Simulation summary

| Compound | Space group | Theory | Result |
|---|---|---|---|
| Rb4MnAs2S8 | P-1 | r2SCAN+rVV10 | Rb 4p PDOS per atom integrated over occupied states 6.0; VBM-referenced center of mass of the occupied Rb 4p partial DOS -10.63 eV; Mn 3d PDOS per atom integrated over occupied states 5.3; VBM-referenced center of mass of the occupied Mn 3d partial DOS -2.39 eV; As 4s PDOS per atom integrated over occupied states 1.4; VBM-referenced center of mass of the occupied As 4s partial DOS -13.31 eV |
| Rh2PdIn4 | I4/mmm | r²SCAN | In 5p PDOS per atom integrated over occupied states 2.0; centre of gravity of the occupied In 5p states with respect to the Fermi energy -3.86 eV |
| tetragonal Sc₂Rh₅AgB₂ | P4/mbm | r²SCAN | B 2p PDOS per atom integrated over occupied states 2.4; centre of gravity of the occupied B 2p states with respect to the Fermi energy -4.36 eV |
| orthorhombic PaPuS₃ | Pnma | r²SCAN | S 3p PDOS per atom integrated over occupied states 4.4; centre of gravity of the occupied S 3p states with respect to the Fermi energy -4.20 eV |